Q: What does PBE+D3(BJ) give for Al2CO (Ima2)?
A: The energy of formation is -1.17 eV per atom.

Q: What does GGA-PBE give for LiRhAl2 (Fm-3m)?
A: The density of states within about 0.2 eV of the Fermi level is 0.377 states/eV per atom and the mean Fermi velocity is 8.133 10⁵ m/s.